Computed values

GGA-PBEsol gives TaNb₃N₄ (P6̄m2) (uniaxial [0001] strain of +0.75%) a volume of 11 A^3/atom. GGA-PBE predicts that MnCoB2 (Pmn21) (-1.2% uniaxial strain along [001]) has a volume of 8 A^3/atom. GGA-PBEsol gives Na₂PO₈Cl (P3) (uniaxial [0001] strain of +1.5%) a strain-induced change in total energy of 0.165 meV atom⁻¹ and a longitudinal stress in uniaxial tension (+) or compression (−) of 0.131 GPa. PET-OMAD-S (machine-learned potential) predicts that In5Ga3Te8 (C2) (+1.6% biaxial strain in the (100) plane) has a volume of 30 A^3/atom.